DFT results

We ran r²SCAN+U+rVV10 on MnF5 (P21) and found that its average Bader volume of Mn is 5.9 Å³ and its average Bader volume of F is 13.4 Å³.

When tetragonal SnZn11 (I4_1/amd, no. 141) is calculated with DFT-r2SCAN, the computed band-gap energy is 0.00 eV.

When La2PtCu3 (Fmmm) is calculated with DFT-r2SCAN, the real part of the dielectric function at 633 nm is -3.4 and the imaginary part of the relative permittivity at 633 nm is 7.5.

We ran r²SCAN shifted to the HSE06 gap on monoclinic OSi2Sr6 (P2_1/c, no. 14) and found that its static refractive index n(0) is 3.55, its ε∞ is 12.6, its real refractive index (589 nm) is 4.24, its long-wavelength Δn is 0.262, its optical anisotropy Δn (589 nm) is 0.248 and its direct absorption edge (α = 1 μm⁻¹) is 0.81 eV.

When monoclinic Cu2MgPd2 (C2/m, no. 12) is calculated with DFT-r2SCAN, the imaginary part of the interband dielectric function at 3 eV is 9.0 and the imaginary part of the interband dielectric function at 5 eV is 5.6.

We ran DFT-r2SCAN on CuPdF6 (P-1) and found that its elastic stiffness C45 is -8.3 GPa, its elastic stiffness C46 is -3.4 GPa and its elastic stiffness C56 is -7.0 GPa.

When hexagonal PSi2Zr6 (P-62m, no. 189) is calculated with DFT-r2SCAN, the wavelength of the reflectance dip is 460 nm and the reflectivity at the dip is 39 %.

We ran DFT-r2SCAN on tetragonal CGe2V2Y2 (I4/mmm, no. 139) and found that its bulk modulus is 108 GPa.

We ran DFT-r2SCAN on orthorhombic Ag2S6SeV3 (Amm2, no. 38) and found that its ωp is 0.37 eV, its √⟨v_F²⟩ is 1.81 ×10⁵ m/s, its figure of merit ρ0λ is 849 ×10⁻¹⁶ Ω m², its minimum unscreened plasma frequency is 0.21 eV, its ωp,max is 0.55 eV and its figure of merit ρλ along the optimal transport axis is 503 ×10⁻¹⁶ Ω m².

When rhombohedral Ba3InS6Sm (R-3c, no. 167) is calculated with r²SCAN+rVV10, the electron density-of-states effective mass is 0.60 m0, the 300 K effective density of conduction-band states NC is 1.2e+19 cm^-3, the CB1–CB2 separation is 0.18 eV, the effective mass of holes is 2.0 m0, the density-of-states mass md* for holes is 5.3 m0 and the 300 K effective density of valence-band states NV is 3.1e+20 cm^-3.

When monoclinic Br6CsLi2U (C2/c, no. 15) is calculated with r²SCAN+U, the U atomic magnetic moment μ(U) is 2.77 μ_B.

When monoclinic Br3GaLiNa (P2_1/m, no. 11) is calculated with r²SCAN+rVV10, the electron band mass is 0.68 m0.

We ran DFT-r2SCAN on hexagonal Ag2Th (P6/mmm, no. 191) and found that its volume-specific absorption cross-section σ_abs/V of a small sphere in H₂O (400–700 nm) is 23 μm²/μm³ and its volume-specific absorption cross-section σ_abs/V of a small sphere in H₂O (700–1350 nm) is 3.3 μm²/μm³.

We ran DFT-r2SCAN on AgCrZrS4 (P2/m) and found that its electron effective mass along b is 0.28 m0, its electron effective mass along a direction 2° from [101] is 0.74 m0 and its electron effective mass along a direction 5° from [10−1] is 23 m0.

We ran DFT-r2SCAN on CsNiHfS3 (P-1) and found that its average Bader charge of Cs is 0.82 e, its average Bader charge of Ni is 0.44 e, its average Bader charge of Hf is 2.21 e and its average Bader charge of S is -1.16 e.

When monoclinic Lu2O5Ti (C2/c, no. 15) is calculated with r²SCAN shifted to the HSE06 gap, the refractive index along c* at a wavelength of 589 nm is 2.08, the real part of the refractive index for E ∥ a at 589 nm is 2.14 and the n (E ∥ b, λ = 589 nm) is 2.17.

When tetragonal GePd5Si (P4/mmm, no. 123) is calculated with DFT-r2SCAN, the ωp is 3.36 eV, the √⟨v_F²⟩ is 6.67 ×10⁵ m/s, the figure of merit ρ0λ is 30.3 ×10⁻¹⁶ Ω m², the minimum unscreened plasma frequency is 3.31 eV, the ωp,max is 3.45 eV and the figure of merit ρλ along the optimal transport axis is 27.7 ×10⁻¹⁶ Ω m².

When CaCoN (P4/mmm) is calculated with DFT-r2SCAN, the computed minimum direct band gap is 0.21 eV.

When cubic CsH6IrK2 (Fm-3m, no. 225) is calculated with DFT-r2SCAN, the computed direct band gap with SOC is 3.56 eV.

When tetragonal Au7Ba2Pd (P-4m2, no. 115) is calculated with DFT-r2SCAN, the average Bader volume of Ba is 25.1 Å³, the average Bader volume of Pd is 20.5 Å³ and the average Bader volume of Au is 23.6 Å³.

We ran DFT-HSE06 on In2CrF5 (P-1) and found that its max abs(m) in Cr atomic spheres is 2.44 μ_B.

When Sc2MgCu2 (P4/mbm) is calculated with DFT-r2SCAN, the V/N is 18.2 Å³/atom.

When tetragonal Cu2PdPt (P4/mmm, no. 123) is calculated with DFT-r2SCAN, the per-atom electron population of the occupied Pd(4d) states is 9.4, the EF-referenced center of mass of the occupied Pd 4d partial DOS is -2.66 eV, the per-atom electron population of the occupied Pt(5d) states is 9.2, the EF-referenced center of mass of the occupied Pt 5d partial DOS is -2.83 eV, the per-atom electron population of the occupied Cu(3d) states is 9.7 and the EF-referenced center of mass of the occupied Cu 3d partial DOS is -2.23 eV.

When InSn2S4 (Cmmm) is calculated with DFT-r2SCAN, the per-atom electron population of the occupied In(5s) states is 0.9, the EF-referenced center of mass of the occupied In 5s partial DOS is -6.63 eV, the per-atom electron population of the occupied In(5p) states is 1.5, the per-atom electron population of the occupied Sn(5s) states is 1.7, the EF-referenced center of mass of the occupied Sn 5s partial DOS is -6.09 eV and the per-atom electron population of the occupied Sn(5p) states is 1.7.